{"formula": "[TeO2F(OH)]2− in water", "case": "seesaw geometry, singlet state", "xc": "ωB97M-V/SMD//B3LYP-D4 with no outer waters", "highest occupied orbital eigenvalue εH [eV]": -8.892, "E(LUMO) (may correspond to a diffuse state) [eV]": 0.974, "continuum solvation energy [kJ/mol]": -958.0, "dipole moment μ about the centre of mass [D]": 7.29}
{"formula": "monoclinic HfO2", "sg": "P21/c", "case": "Ti on Hf's site next to interstitial F, charge -2, spin 1/2, about C1 symmetry, nucleus: Hf with 7 O at 2.06 to 2.24 Å, 3.37 Å from the atom with the most spin", "xc": "DFT-HSE06", "Voronoi spin population of the atom [electrons]": 0.003, "d-orbital spin population in the atom's PAW sphere [electrons]": 0.002}
{"formula": "N occupying the oxygen site in a-InGaZnO4", "case": "former O site (originally 2 × Ga at 1.88/1.96 Å, 1 × Zn at 2.08 Å, 1 × In at 2.28 Å)", "xc": "HISS", "remark": "a learned potential made the glass; not checked against measurements, and a related check on crystals missed; a single hole may be bound too weakly; one site in one model; includes a lasting rearrangement of the glass", "effective Hubbard correlation energy U of the defect [eV]": -0.68}
{"formula": "zinc-blende InP", "case": "complex of an In-site vacancy and a Si substitutional on In, most stable configuration of each charge state", "xc": "DD-r2SCAN", "lowest principal elastic dipole moment at charge -1 and EF = Ev (positive sign: defect expands the lattice) [eV]": -18.0, "intermediate principal value of the elastic dipole tensor (positive = expansive) for charge state -1, Fermi level at the VBM [eV]": -14.0, "maximum principal elastic dipole, charge -1, EF − E_VBM = 0 (positive for expansion) [eV]": -11.3}